Task: estimate the r2SCAN+rVV10 result for a Ru atom (bonded to 7 C, and to 3 Ge of the surface) of intact adsorbed Ru(EtCp)2 on bare Ge(100) slab with p(2×2) dimer buckling (coverage 0.78 per nm²) (remark: partly dissociated, with a bond stretched by over 18%).
Answer: smallest bond length d(Ru–C) 2.20 Å, max. Ru-C bond distance 2.27 Å, closest Ru–Ge contact distance to the surface 2.54 Å, length of the longest bond from ruthenium to surface germanium 2.73 Å and height h above the top non-H atom of the adsorbate-free slab 0.9 Å

Task: estimate the r2SCAN+rVV10 result for a Ru atom (bonded to 7 C, and to Co of the surface) of intact adsorbed tricarbonyl(1,3-cyclohexadiene)ruthenium on bare Co(0001) (coverage 1.19 per nm²).
Answer: smallest bond length d(Ru–C) 1.98 Å, max. Ru-C bond distance 2.26 Å, d(Ru–Co_surf) 2.57 Å and height h above the top non-H atom of the adsorbate-free slab 2.2 Å